Simulation summary

hexagonal CdTe, neutral H at an interstitial site, 36-atom cell, Te-rich by DFT-PBEsol (remark: doubtful) → formation enthalpy 1.67 eV
Sr3Pt4Ga7 [P-1], neutral Pt vacancy (5-fold site), 28-atom cell, from the pure elements by DFT-HSE06 (remark: doubtful: it includes the strain energy of another functional's geometry) → formation enthalpy 2.46 eV
monoclinic potassium zinc oxide K2Zn3O4 [C2/c], neutral Zn vacancy (site 1 of 2), 36-atom cell, from the pure elements by DFT-HSE06 (remark: doubtful: it includes the strain energy of another functional's geometry) → formation enthalpy 5.74 eV
tetragonal lanthanum silver zinc germanide La2AgZn4Ge3 [P-4m2], neutral Zn vacancy (site 3 of 3), 30-atom cell, from the pure elements by r2SCAN+SOC (remark: doubtful: it includes the strain energy of another functional's geometry) → formation enthalpy 0.65 eV
monoclinic In3AlP2As2 [C2], neutral Al-on-As antisite defect, 32-atom cell, from the pure elements by DFT-PBEsol (remark: doubtful) → formation enthalpy 2.59 eV
tetragonal intermetallic MnPd14Ag [P4/mmm], neutral Pd vacancy (site 3 of 5), 32-atom cell, from the pure elements by DFT-PBEsol → formation enthalpy 1.64 eV
orthorhombic Cs4Ag2PBi [Amm2], neutral Ag vacancy, 32-atom cell, from the pure elements by SCAN+rVV10 (remark: doubtful: it includes the strain energy of another functional's geometry) → formation enthalpy 1.24 eV
GaAl5P3As3 [Pm], neutral P vacancy (site 2 of 3), 24-atom cell, from the pure elements by DFT-HSE06 (remark: doubtful: it includes the strain energy of another functional's geometry) → formation enthalpy 4.36 eV
cubic intermetallic HfWZn4 [F-43m], neutral Zn vacancy, 24-atom cell, from the pure elements by AM05 (remark: doubtful: it includes the strain energy of another functional's geometry) → formation enthalpy 2.67 eV
monoclinic InGa2PAs2 [Cm], neutral P vacancy, 36-atom cell, from the pure elements by MACE-MPA-0 (machine-learned potential) → formation enthalpy 2.36 eV
tetragonal intermetallic NbAu2 [I4/mmm], neutral Nb-on-Au antisite defect, 27-atom cell, Nb-rich by revTPSS (remark: doubtful: it includes the strain energy of another functional's geometry) → formation enthalpy -0.10 eV
monoclinic Ge2TeS2 [Cc], neutral S vacancy (2-fold site), 30-atom cell, from the pure elements by PET-OMAD-S (machine-learned potential) → formation enthalpy 1.16 eV
rhombohedral intermetallic Sc4Ag2ZnAl [R-3m], neutral Ag-on-Al antisite defect, 32-atom cell, from the pure elements by DFT-HSE06 (remark: doubtful: it includes the strain energy of another functional's geometry) → formation enthalpy 0.41 eV
tetragonal chromium platinum antimonide CrPt6Sb [P4/mmm], neutral Sb vacancy, 32-atom cell, from the pure elements by DFT-r2SCAN → formation enthalpy 1.21 eV
orthorhombic zirconium palladium antimonide ZrPdSb [Pnma], neutral Pd vacancy, 24-atom cell, from the pure elements by DFT-r2SCAN → formation enthalpy 0.81 eV
orthorhombic In3GaP3Sb [Amm2], neutral P-on-Ga antisite defect, 32-atom cell, from the pure elements by DFT-PBEsol → formation enthalpy 1.97 eV
rhombohedral manganese iron tantalum oxide Mn2FeTaO6 [R3], neutral Fe vacancy, 40-atom cell, from the pure elements by DFT-r2SCAN → formation enthalpy 2.37 eV
Fe6CoSi [P4/mmm], neutral Fe-on-Co antisite, 32-atom cell, from the pure elements by DFT-PBEsol → formation enthalpy 0.01 eV
monoclinic Ga4Al4N7P [Cm], neutral N vacancy (site 7 of 7), 32-atom cell, from the pure elements by rMS-RPBEl (remark: doubtful: it includes the strain energy of another functional's geometry) → formation enthalpy 4.68 eV
hexagonal tantalum aluminum carbide TaAl2C2 [P63/mmc], neutral Al-on-Ta antisite defect, 40-atom cell, from the pure elements by DFT-PBEsol → formation enthalpy 1.39 eV
trigonal CaFeTeO6 [P312], neutral O self-interstitial, 27-atom cell, from the pure elements by DFT (LDA) (remark: doubtful: it includes the strain energy of another functional's geometry) → formation enthalpy 1.79 eV
monoclinic Nb2WS5Se [Cm], neutral W vacancy, 36-atom cell, from the pure elements by HSE06+D3(BJ) (remark: doubtful: it includes the strain energy of another functional's geometry) → formation enthalpy 6.00 eV
hexagonal intermetallic CoPtNi6 [P-6m2], neutral Ni vacancy (site 2 of 2), 24-atom cell, from the pure elements by BEEF-vdW (remark: doubtful: it includes the strain energy of another functional's geometry) → formation enthalpy 1.02 eV
hexagonal calcium copper antimonide CaCuSb [P63/mmc], neutral Cu vacancy, 24-atom cell, from the pure elements by optB88-vdW → formation enthalpy -0.07 eV
trigonal potassium copper iridium hydride K2CuIrH6 [P-3m1], neutral Cu vacancy, 60-atom cell, from the pure elements by DFT-r2SCAN (remark: doubtful: the cell's symmetry or starting geometry may have kept it from a lower structure) → formation enthalpy 1.05 eV
monoclinic Mo2V2Se7Te [Cm], neutral H at an interstitial site, 24-atom cell, from the pure elements by r2SCAN+rVV10 (remark: doubtful: it includes the strain energy of another functional's geometry) → formation enthalpy 0.06 eV
RuFeTe4 [P2/m], neutral Te vacancy (4-fold site), 24-atom cell, from the pure elements by DFT-r2SCAN → formation enthalpy 3.30 eV
monoclinic calcium zinc fluoride CaZn3F8 [Cm], neutral F vacancy (site 2 of 8), 36-atom cell, from the pure elements by DFT-r2SCAN → formation enthalpy 5.72 eV
GaAlSe3, neutral Al-on-Ga antisite in a sheet, 30-atom cell, from the pure elements by GAM (remark: doubtful: it includes the strain energy of another functional's geometry) → formation enthalpy 0.57 eV
rhombohedral tin selenide Sn3Se4 [R-3m], neutral Sn vacancy (site 1 of 2), 28-atom cell, Se-rich by DFT-HSE06 (remark: doubtful: it includes the strain energy of another functional's geometry) → formation enthalpy -0.41 eV
tetragonal intermetallic SrPtAl6 [P4/mmm], neutral H at an interstitial site, 32-atom cell, from the pure elements by vdW-DF-C09 (remark: doubtful: it includes the strain energy of another functional's geometry) → formation enthalpy 0.43 eV
monoclinic magnesium cadmium zinc selenide Mg2CdZnSe4 [Cm], neutral Se vacancy (next to 1 Cd, 2 Mg and 1 Zn), 32-atom cell, from the pure elements by DFT-r2SCAN → formation enthalpy 3.75 eV